Calculated properties

Calculations on H/diamond(100), coverage 2.0 H nm⁻², adsorbed on the clean 2×1 reconstruction with symmetric dimers (lateral cell area of 1.01 nm²) with r²SCAN+rVV10 (remark: from a provisional projection; r2SCAN+rVV10's magnetism here may be an artefact) yield a mean ICOHP of the intact C–C back bonds before modification, for surface C bonded to 1 H of the added atoms of -12.84 eV and a mean ICOHP per intact C–C back bond in the modified surface, surface C carrying 1 added H of -10.19 eV.
With DFT (r2SCAN), we obtain for diffusion of the N vacancy along the (10-11) twin boundary in WC-type TaN (remark: not checked against measurements) an energy of the defect at the boundary minus that of the same defect in bulk TaN of -1.36 eV.
Calculations on an O atom (bonded to 1 In and 3 Zn; 3.03 Å from the defect) at interstitial H (charge -1; as a hydroxyl; nearest metals Zn at 2.4 Å, Zn at 2.5 Å, Zn at 2.6 Å, Zn at 2.6 Å and Zn at 2.7 Å) in indium zinc oxide (amorphous, 1 In per 3 Zn) with HSE06 on r²SCAN geometries (remark: such values missed their lab check; a learned potential made the glass; it may ionize in a larger cell; metals trap two of the electrons, and in HSE06 such forms are almost never as stable as charge +1; the sign means little, as η is near 1) yield a ¹⁷O quadrupole coupling C_Q (eQV_zz/h) of -1.91 MHz.
With transition-state theory on optB88-vdW//r²SCAN+rVV10, we obtain for the reaction [C6H5N]H* + SiH2(NEt2)2 → [C6H5N]SiH2(NEt2)* + HNEt2 (SiH2(NEt2)2 = bis(diethylamino)silane) at a full inhibitor layer of aniline (bound by aniline → C6H6N* + ½ H2; 2.6 per nm²) on bare Mo(110) slab (surface cell area 1.54 nm², p = 10 Pa) (remark: not checked against measurements; an unconfirmed saddle; with estimated vibrations) a log10(r_net / s⁻¹) per site at 150 °C, competing reactions neglected of -12.3, a log10(r_net / s⁻¹) per site at 250 °C, competing reactions neglected of -10.6 and a log10(r_net / s⁻¹) per site at 350 °C, competing reactions neglected of -9.4.